Q: What does DFT-PBE give for open-framework Si (Si24) in Cmcm (at 8 GPa)?
A: The longest distance from Si to its first shell of neighbours is 2.347 Å and the change in volume is -8.330 %.

Q: What does DFT-r2SCAN give for ordered Ge$_{0.5}$Si$_{0.5}$O$_{2}$ in P2$_{1}$ (under an applied pressure of 2 GPa)?
A: The longest distance from Si to its first shell of neighbours is 1.626 Å and the change in volume is -7.331 %.